First-principles data

[r2SCAN+rVV10] bare (0001)-oriented ruthenium surface, surface Ru atom (bonded to 9 Ru, and to 2 C of the adsorbate; 0.1 Å above the adsorbate-free surface's top heavy atom) beside intact adsorbed CoCp2, adsorbed at a surface density of 0.99 × 10¹⁴ per cm² (remark: may be in another magnetic state): minimum bond distance r_min(Ru–Ru) = 2.62 Å, longest Ru–Ru bond = 2.73 Å, d_min(Ru_surf–C_ads) = 2.43 Å, largest Ru(surface)–C(adsorbate) bond distance = 2.45 Å